With r²SCAN, we obtain for rhombohedral YMg2Ag2Sn2 [R-3m] a DOS(E_F) of 0.27 per eV per atom. Calculations on cubic MgNi2Ga [Fm-3m] with r²SCAN yield a DOS(E_F) of 0.56 per eV per atom. With r²SCAN, we obtain for monoclinic EuGa2O(BO3)2 [C2] a DOS(E_F) of 0.10 per eV per atom. With r²SCAN, we obtain for Mg14ZrBi [P-6m2] a DOS(E_F) of 0.46 per eV per atom. With r²SCAN, we obtain for tetragonal SrPtN [P42/mmc] a DOS(E_F) of 0.29 per eV per atom. Calculations on tetragonal La2Co2SnSi [P4mm] with r²SCAN yield a DOS(E_F) of 0.55 per eV per atom. Calculations on MgAu2Al [P63/mmc] with r²SCAN yield a DOS(E_F) of 0.21 per eV per atom. With r²SCAN, we obtain for PrOs4P12 [Im-3] a DOS(E_F) of 0.28 per eV per atom.